Calculated properties

* hydroxylated monoclinic HfO2(-111), with 2.3 terminal OH and 2.3 bridging OH per nm², Cl atom (bonded to Si; accepting an H bond from O) of intact adsorbed SiMe2Cl2, coverage 0.76 per nm²: PBEsol ΔSCF on r²SCAN+rVV10 geometries (remark: not checked against measurements; partly dissociated, with a bond stretched by over 18%; at best metastable, as a reacted form is lower) core-level Cl 2p3/2 binding-energy shift (relative to Cl bonded to Si in gaseous SiMe2Cl2) -1.69 eV
* Ir(111), with a quarter layer of O in fcc hollows (2×2), Cl atom (bonded to In, and to Ir of the surface; one of 2 alike) of intact adsorbed InCl3, coverage 0.98 per nm²: RPBE ΔSCF on r²SCAN+rVV10 geometries (remark: not checked against measurements; partly dissociated, with a bond stretched by over 18%) Cl 2p3/2 binding energy shift relative to Cl bonded to In in gas-phase InCl3 (work function of the adsorbate-free surface added) -2.81 eV
* clean monoclinic ZrO2(-111) surface, Cl atom (in Cl3Ti; bonded to Ti) of the adsorbed product of the step TiCl3* → TiCl2* + Cl* (earlier: TiCl4 dissociates at its bond to Cl), at a coverage of 0.75/nm²: r²SCAN ΔSCF on r²SCAN+rVV10 geometries (remark: not checked against measurements; the product may have lower forms) Cl 2p3/2 XPS chemical shift referenced to the Cl atom bonded to Ti in the free TiCl4 molecule -2.25 eV, initial-state contribution to the chlorine 2p3/2 chemical shift from chlorine bonded to titanium in TiCl4 vapour -1.17 eV, screening contribution to the Cl 2p3/2 binding energy shift with respect to Cl bound to Ti in gaseous TiCl4 -1.08 eV
* low-cristobalite SiO2 (101) facet terminated by single silanols at 4.9/nm², Cl atom (in Cl4Ta; bonded to Ta; accepting an H bond from O; one of 3 alike) of the adsorbed product of the step O-H* + TaCl5 → O-TaCl4* + HCl, at a coverage of 0.61/nm²: PBEsol ΔSCF on r²SCAN+rVV10 geometries (remark: not checked against measurements; the product may have lower forms) ΔBE Cl 2p3/2 vs. gaseous TaCl5 reference averaged over 5 Cl atoms bonded to Ta -1.21 eV
* Si(100)-(2×1) with every dimer capped by one OH and one H, the OH groups aligned on one side of the row, Cl atom (in Cl3Sn; bonded to Sn; accepting an H bond from O; one of 3 alike) of reacted SnCl4 (split into Cl3Sn (on Si) and Cl (on Si)), at a coverage of 0.85/nm²: PBEsol ΔSCF on r²SCAN+rVV10 geometries (remark: not checked against measurements; the surface is metastable, as it has a lower form; other products may be lower) Cl 2p3/2 XPS chemical shift referenced to the Cl atom bonded to Sn in the free SnCl4 molecule -2.92 eV
* β-Si3N4(0001) with 6.0 NH2 and 6.0 NH per nm², Cl atom (in a molecule with no bond to the surface; bonded to Cl) of intact adsorbed Cl2, coverage 0.67 per nm²: HSE06 ΔSCF on r²SCAN+rVV10 geometries (remark: not checked against measurements; less sure, as electrons probably drifted into a level that the hole pulls down; a charge-transfer final state, so the main line may lie higher) Cl 2p3/2 BE shift (reference: Cl attached to Cl in Cl2 vapor) -5.50 eV
* clean cubic TaN(100) in a distorted geometry, Cl atom (bonded to Ta, and to Ta of the surface; one of 4 alike) of intact adsorbed TaCl5, at a coverage of 0.65/nm²: r²SCAN ΔSCF on r²SCAN+rVV10 geometries (remark: not checked against measurements; the thin slab distorts; the surface is metastable, as it has a lower form; the slab is probably too thin, so it may be 0.4 eV off) ΔEB(Cl 2p3/2) + Φ(adsorbate-free surface), relative to the average over 5 Cl bonded to Ta in gaseous TaCl5 -3.27 eV, initial-state part of the Cl 2p3/2 shift (relative to Cl bonded to Ta in gaseous TaCl5, a mean over 5 such atoms, after adding the adsorbate-free surface's work function) -1.24 eV, final-state (screening) part of the Cl 2p3/2 shift (relative to Cl bonded to Ta in gaseous TaCl5, a mean over 5 such atoms, after adding the adsorbate-free surface's work function) -2.03 eV
* p(2×1)-O/Mo(110) (0.5 ML, threefold hollow), Cl atom (bonded to W, and to 2 Mo of the surface) of intact adsorbed WCl5, at a coverage of 0.89/nm²: r²SCAN ΔSCF on r²SCAN+rVV10 geometries (remark: not checked against measurements; partly dissociated, with a bond stretched by over 18%; at best metastable, as a reacted form is lower; may include a change of magnetic state) Cl 2p3/2 binding energy shift relative to Cl bonded to H in gas-phase HCl (work function of the adsorbate-free surface added) -3.63 eV, electronic relaxation part of the work-function-corrected chlorine 2p3/2 XPS shift vs. Cl attached to H in HCl vapour (Φ of the adsorbate-free surface added) -4.26 eV
* bare In0.5Ga0.5As(110) surface, Cl atom (bonded to In of the surface) of reacted HCl (split into Cl (on In) and H (on As)), at a coverage of 0.69/nm²: HSE06 ΔSCF on r²SCAN+rVV10 geometries (remark: not checked against measurements; the alloy is an ordered stand-in; other products may be lower) Cl 2p3/2 XPS chemical shift referenced to the Cl atom bonded to H in the free HCl molecule -5.09 eV
* bare GaN(10-10) surface, Cl atom (bonded to Al) of intact adsorbed AlCl3, at a coverage of 1.01/nm²: r²SCAN ΔSCF on r²SCAN+rVV10 geometries (remark: not checked against measurements; at best metastable, as a reacted form is lower) Cl 2p3/2 XPS chemical shift referenced to the Cl atom bonded to Al in the free AlCl3 molecule -2.34 eV, initial-state contribution to the chlorine 2p3/2 chemical shift from chlorine bonded to aluminum in AlCl3 vapour -0.67 eV, screening contribution to the Cl 2p3/2 binding energy shift with respect to Cl bound to Al in gaseous AlCl3 -1.67 eV
* F-terminated amorphous Al2O3 (7.2 F nm⁻²), Cl atom (in Cl2HSi; bonded to Si; one of 2 alike) of reacted SiHCl3 (split into Cl2HSi (on O) and Cl (on Al)), at a coverage of 0.90/nm²: HSE06 ΔSCF on r²SCAN+rVV10 geometries (remark: not checked against measurements; one small patch, and a learned potential made the glass; the surface is metastable, as it has a lower form; other products may be lower) Cl 2p3/2 XPS chemical shift referenced to the Cl atom bonded to Si in the free SiHCl3 molecule -0.46 eV
* bare (111)-oriented palladium surface, Cl atom (bonded to 3 Pd of the surface; one of 2 alike) of reacted Cl2 (split into 2 × Cl (on Pd)), at a coverage of 0.95/nm²: RPBE ΔSCF on r²SCAN+rVV10 geometries (remark: not checked against measurements; other products may be lower) Cl 2p3/2 XPS BE shift (ref. Cl bonded to Cl in Cl2 gas, adsorbate-free surface WF added) -4.64 eV